Simulation summary

Formula, Space group, Case, Method, Remark, Result, experiment
CrCl₂, "P2₁/c, #14", -, r2SCAN+rVV10, -, layer exfoliation energy 13.0 meV/Å^2, -
Li₃OI, "Cmcm, #63", -, r2SCAN, -, r2SCAN high-frequency relative permittivity 3.50, -
RuBaGe₃, "I4mm, #107", (100) face, r2SCAN, -, work function Φ 3.4 eV, -
Sn₂Rh, "I4/mcm, #140", (211) face, r2SCAN, -, work function Φ 4.4 eV, -
TiCu₄Te₄, "P-43m, #215", -, r2SCAN+rVV10, -, density 6.40 g/cm³; formation energy with respect to competing phases 30 meV/atom; cohesive energy E_c 3.81 eV atom⁻¹, -
AcCl₃, "P6₃/m, #176", face: (0 0 1), r2SCAN, -, average surface energy γ_avg of the Wulff particle 0.25 J/m²; Wulff shape flatness 1; elongation of the equilibrium crystal shape 1.57; sphericity of the Wulff shape 0.90; E_f of a 5 nm nanoparticle -2.830 eV atom⁻¹; area fraction of {0001} facets in the Wulff shape 0.0 %, -
PdTl₂Cl₄, "P4/mmm, #123", -, r2SCAN+rVV10, -, density 5.26 g/cm³; formation energy with respect to competing phases 11 meV/atom; cohesive energy E_c 3.07 eV atom⁻¹, -
Ni₄ThCsGe₄, "P4/mmm, #123", -, r2SCAN+rVV10, -, density 7.42 g/cm³; formation energy with respect to competing phases 146 meV/atom; cohesive energy E_c 4.69 eV atom⁻¹; electronic density of states at the Fermi level N(E_F) 0.75 per eV per atom, -
"diamond (C), doped with 10^20.15 cm⁻³ B, grown at 1700 °C", -, -, "HSE (25% exact exchange, 33% in cubic BN) defect energies in mass action", "in holes, at the solubility limit", log10 of the doping limit in cm⁻³ 18.43, -
Ac3IrIn, Pm-3m, -, r2SCAN+rVV10, -, calculated band gap E_g 0.0 eV, -
BiNiLa, "P6₃/mmc, #194", -, r2SCAN+rVV10, -, calculated band gap E_g 0.0 eV, -
Cd4PCl5, C2/m, -, r2SCAN+rVV10, -, formation energy from the elements -1.1 eV atom⁻¹, -
cubic Cu2Se, Fm-3m, -, r2SCAN, -, density 7.11 g/cm³; cohesive energy E_c 3.47 eV atom⁻¹; electronic density of states at the Fermi level N(E_F) 0.011 per eV per atom, "density 6.71 g/cm³ (berzelianite, cubic, specific gravity of mineral); Cu2Se (phase not stated): cohesive energy 3.34 eV per atom (heats of formation)"
Sn₃Y₄, "I-43d, #220", "(100) face, same facet, different termination", r2SCAN, -, surface energy γ 1.2 J/m², -
AlSrB₃O₇, "Cmme, #67", "ion: Cu, by: interstitial, directions: 1", "r2SCAN (on a learned potential's structures, which DFT didn't relax again where its forces were small, with any size correction from that potential's own relaxations)", -, E_m(Cu_i) 0.86 eV, -
NaCsS₂, "P6₃/mmc, #194", -, r2SCAN+rVV10, -, average volume per atom 31 A^3/atom, -
Ir₄AcB₄, "P4₂/n, #86", H in an interstitial position (Hᵢ), PBEsol, -, binding energy of a single interstitial H atom -0.66 eV; lattice volume expansion due to a single hydrogen interstitial 3.0 Å^3; total magnetic moment of the cell with one extra H atom relative to the pristine cell 0.00 μB, -
ScLuLa₂O₆, "R3, #146", -, HSE06, -, calculated smallest direct gap 6.00 eV, -
Sc₄O₅S, "P-3m1, #164", -, r2SCAN, -, density 3.98 g/cm³; formation energy with respect to competing phases 80 meV/atom; cohesive energy E_c 6.84 eV atom⁻¹, -
"crystal of GaSe grown at anion share 1 and a temperature of 500 °C, with cadmium doping of 10^15.3 per cm³", -, -, VASP (PBEsol), -, decimal logarithm of the hole number density per cubic centimetre 15.29; E_A − E_V 0.0635 eV; log10 of the compensating charge concentration in cm⁻³ 13.68; log10 of the solid solubility limit in atoms/cm³ 16.75; thermodynamic supersaturation -0.229 eV, -
NbTiSi₃Sb, "Cmcm, #63", (010) face, r2SCAN, "on (010), nearest to Sb", r2SCAN H₂(g) dissociative chemisorption barrier 1.12 eV; transition-state (TS) energy for H₂ splitting at the r2SCAN level 1.12 eV; r²SCAN co-adsorption energy of adjacent H₂ fragments 0.33 eV, -
SnGeS₂, "P2/m, #10", -, rev-vdW-DF2, -, average volume per atom 23 A^3/atom, -
"crystal of AlSb grown at anion share 0.75 and a temperature of 700 °C, with zinc doping of 10^19.85 per cm³", -, -, our DFT code (r2SCAN), -, decimal logarithm of the hole number density per cubic centimetre 19.85; log10 of the solid solubility limit in atoms/cm³ 20.50; thermodynamic supersaturation -0.328 eV, -
Na₂RbBO₃, "Pmmn, #59", -, "r2SCAN+U ΔSCF, scaled to measurement", -, absorption energy E_abs of the lowest Eu²⁺ 4f→5d transition 2.62 eV; photon energy of the Eu²⁺ 5d–4f luminescence 2.08 eV, -
HgCd2Br4Cl2, R-3m, -, HSE06, -, calculated band gap E_g 3.1 eV, -
"C_B(0,0)–C_N(1,1)–O_N(2,0)–Be_B(2,1) defect complex in hBN", -, -, our DFT code (HSE06), -, ZPL position 1.886 eV; HR parameter S 3.61; Stark dipole moment 15.7 D; excitation energy of the triplet state 1.27 eV, -
Na₄P₄O₈N₄H₄·2H₂O, "C2/c, #15", -, r2SCAN, -, hole polaron level depth (ε_pol − E_VBM) 1.87 eV; E_ST (hole) 0.72 eV, -
Pb₂SeCl₂, "P-3m1, #164", -, r2SCAN+rVV10, -, density 6.38 g/cm³; formation energy with respect to competing phases 62 meV/atom; cohesive energy E_c 3.39 eV atom⁻¹, -
TlLaTe4, P4/nbm, -, r2SCAN+rVV10, -, average volume per atom 35 A^3/atom, -
Pt₃Au/Ir(111) slab strained by +1.5% and held at 120 °C, -, -, RPBE adsorption energies and vibrations in a desorption rate by detailed balance, -, desorption temperature 307 K, -
Sc₂O₂S, "P6₃/mmc, #194", start: r²SCAN, GW (G0W0@r2SCAN), -, calculated band gap E_g 3.9 eV, -
4H-SiC grown at T = 2200 °C with anion share 1 and doped with Al to 10^20.7 cm^-3, -, -, VASP (PBEsol with hybrid band edges), -, decimal logarithm of the hole number density per cubic centimetre 18.47; E_A − E_V 0.354 eV; thermodynamic supersaturation 0.278 eV, -